DFT results

Crystal & Symmetry & Functional & Calculated VBM–CBM gap [eV] \\
\hline
CH3BrClF & Pnma & rVV10 & 2.21 \\